First-principles data

formula & space group & case & theory & remark & electron affinity [eV] & experimental value \\
\hline
trigonal SnGe$_4$Si(11$\bar{2}$0) slab & P3m1, #156 & 8.2 Å film, hydrogen-capped & PBE & - & 3.70 & - \\
monoclinic YSc$_4$N$_5$(100) slab & C2/m, #12 & 13.9 Å film & PBEsol & - & 3.60 & - \\
wurtzite AlP(10$\bar{1}$0) slab & P6$_3$mc, #186 & 6.7 Å film & HSE06 & - & 3.65 & - \\
rhombohedral ordered Cd$_{0.5}$Zn$_{0.5}$S(11$\bar{2}$0) slab & R3m, #160 & 9.8 Å film & LDA & - & 4.25 & - \\
monoclinic Sc$_2$Sb$_2$SeTe$_5$ & Cm, #8 & 2D sheet, 2 layers & PBEsol & doubtful & 4.86 & - \\
CdZnSe2 & R3m & (11-20) surface, 6.2 Å film & r2SCAN & - & 3.83 & - \\
GaAlN2 & Pmn21 & (100) surface, 9.4 Å film & PBEsol & - & 3.50 & - \\
GaSe & - & 2D sheet & HSE06@PBE & - & 3.37 & - \\
trigonal Sc$_3$C$_2$F(11$\bar{2}$0) slab & P$\bar{3}$m1, #164 & 8.3 Å film & PBEsol & - & 2.99 & - \\
Ca2SnO4 & Pbam & (010) surface, 14.5 Å film & PW91 & - & 2.35 & - \\
zinc-blende Si$_{0.5}$Ge$_{0.5}$(110) slab & - & 9.9 Å film, hydrogen-capped & r2SCANh & - & 3.13 & - \\
trigonal BaCa$_2$S$_3$(11$\bar{2}$0) slab & P$\bar{3}$m1, #164 & 6.2 Å film & PBEsol & - & 2.44 & - \\
CsAuBr3 perovskite & I4/mmm & (100) surface, 15.9 Å film & revTPSS & - & 5.10 & - \\
orthorhombic AgTlSe(010) slab & Pnma, #62 & 11.5 Å film & r2SCAN & - & 3.59 & - \\
beta-Mn$_2$V$_2$O$_7$(110) slab & - & 5.1 Å film & PBE & - & 4.87 & Mn2V2O7 (phase not stated): electron affinity = 3.9 eV (intrinsically n-doped film, UPS and optical gap) \\
In3AsSb2 & Imm2 & (010) surface, 6.8 Å film & HSE06 & - & 4.29 & - \\